With HSE06@PBE, we obtain for CdH2O2 (P-3m1) (+4.5% uniaxial strain along [11-20]) a computed minimum vertical band gap of 3.669 eV.
Calculations on Sc2CaHfO6 (R3) with HSE06 hybrid DFT yield a computed minimum vertical band gap of 6.340 eV.
Calculations on SnSiGe2O8 (P-1) ((001) in-plane biaxial strain of +0.5%) with DFT (PBE) yield a computed minimum vertical band gap of 1.410 eV.
Calculations on Ga2AlP3 (I-4m2) with DFT (PBEsol) yield a computed minimum vertical band gap of 1.670 eV.